Computed values

Formula	Space group	Case	Method	Result
Y6Ge3Se2Te	C2/m	neutral Ge vacancy (site 1 of 2), 36-atom cell	DFT-LDA	density of states within about 0.4 eV of the Fermi level 0.256 states/eV per atom
AgSrBa₂	Pnma	(010) slab, slab thickness = 11.1 Å	MACE-MPA-0 (machine-learned potential)	surface energy 0.2 J/m2